Computed values

Compound & Symmetry & System & Method & Remark & Result & expt. \\
\hline
Cu$_4$Hf$_3$Ge$_2$ & P$\bar{6}$2m & neutral Cu-site vacancy (9-fold site), 27-atom supercell, elemental reference states & DFT (LDA) & - & energy of formation 1.15 eV & - \\
body-centered cubic potassium & - & (111) slab, 21.2 Å thick film & MACE-MPA-0 (machine-learned potential) & - & γ$_{surf}$ 0.08 J/m² & K (bcc, Im-3m): mean surface energy = 0.149 J/m² \\
GaAl$_6$BP$_8$ & F$\bar{4}$3m & - & r2SCAN+SOC & - & computed band-gap energy 1.36 eV & - \\
CuCrS2 & R3m & (11-20) surface, 6.9 Å film & PBEsol+U & doubtful: it includes the strain energy of another functional's geometry & γ$_{surf}$ 0.83 J/m² & - \\
sphalerite zinc telluride & - & Ag atom occupying a Zn lattice site, 1 out of 16 & DFT-r2SCAN & - & unit-cell parameter a 6.123 Å; average distance from the dopant site to its 4 nearest neighbors 2.735 Å; relative change in volume per atom 0.422 % & - \\
SnHfO$_4$ & Cmmm & Bi atom occupying a Sn lattice site, 1-in-4 doping, with +3% equibiaxial strain parallel to (001), a {001} plane of the underlying tetragonal lattice & DFT-PBEsol & - & unit-cell parameter a 6.977 Å; b lattice parameter 7.029 Å; lattice parameter c 3.191 Å; average distance from the dopant site to its 6 nearest neighbors 2.229 Å; relative change in volume per atom 1.653 % & - \\
BAlN$_2$ & Pmn2$_1$ & (100) slab, 4.2 Å thick film & DFT-PBE & - & computed direct band gap 2.358 eV & - \\
chromium vanadate-III & - & (110) slab, 13.8 Å thick film & PET-OMat-S+D3(BJ) (machine-learned potential) & - & γ$_{surf}$ 1.90 J/m² & - \\
bismuth oxyselenide & I4/mmm & neutral O-site vacancy, 25-site supercell & PBE0 & - & computed HOMO-LUMO energy gap ΔE$_{HL}$ 1.711 eV & - \\
Zr$_4$HfO$_{10}$ & I4/m & neutral antisite Hf on the Zr sublattice, 45-atom supercell, elemental reference states & DFT-r2SCAN & - & energy of formation -0.09 eV & - \\
Pd$_3$Ti$_2$ & Cmcm & (001) slab, 6.8 Å thick film & DFT-PBEsol & - & work function Φ 4.36 eV & - \\
FeCo & - & slab model of the (110) surface, ~10 Å thick, outermost Fe replaced by Hf & DFT-PBE & - & magnetization M 1.36 μB per atom & - \\
ScBiO3 & R3c & Zr substituting for Sc, 1 in 6 & DFT-r2SCAN & - & substitution energy 1.51 eV & - \\
Pd2HgCoO4 & C2/m & (100) surface, 5.9 Å film & DFT-PBE & doubtful: it includes the strain energy of another functional's geometry & γ$_{surf}$ 1.42 J/m² & - \\
quartz (silica) & P3$_2$21 & N atom occupying an O lattice site, doped with 5.56% nitrogen & DFT-PBEsol & - & unit-cell parameter a 4.951 Å; lattice parameter c 5.448 Å; average distance from the dopant site to its 2 nearest neighbors 1.708 Å; relative change in volume per atom 0.740 % & - \\
β-tungsten disilicide & - & (0001) slab, 11.0 Å thick film & WC & doubtful: it includes the strain energy of another functional's geometry & γ$_{surf}$ 2.13 J/m² & - \\
TiHf$_2$S$_6$ & - & neutral antisite Hf on the Ti sublattice in a sheet, 36-atom supercell, elemental reference states & DFT-PBE & doubtful: it includes the strain energy of another functional's geometry & energy of formation -0.95 eV & - \\
Ti$_2$Se$_3$S & - & two-dimensional crystal & DFT-HSE06 & - & electron affinity χ 5.39 eV & - \\
Ag$_3$Pd & P$\bar{6}$m2 & (11$\bar{2}$0) slab, 8.4 Å thick film & DFT-PBEsol & - & electronic density of states near the Fermi level (within about 0.2 eV) 0.452 states/eV per atom & - \\
ScCd3 & P63/mmc & (0001) surface, 12.0 Å film & rev-vdW-DF2 & doubtful: it includes the strain energy of another functional's geometry & γ$_{surf}$ 0.94 J/m² & - \\
Pd7Ga3 & C2/m & (010) surface, 8.2 Å film & DFT-PBE & - & work function Φ 4.63 eV & - \\
Ge$_3$Si$_7$ & Cm & Ga atom occupying a Si lattice site (site 5 of 7), 1 out of 21 & DFT-PBEsol & doubtful & substitution energy 0.37 eV & - \\
2H-silver & - & (0001) slab, 4.7 Å thick film & DFT (LDA) & - & electronic density of states near the Fermi level (within about 0.2 eV) 0.288 states/eV per atom & - \\
Co$_2$CaP$_2$ & I4/mmm & (100) slab, 5.8 Å thick film & DFT-PBE & - & electronic density of states near the Fermi level (within about 0.2 eV) 0.501 states/eV per atom; largest local spin magnetic moment μ$_{spin}$ 0.000 μB & - \\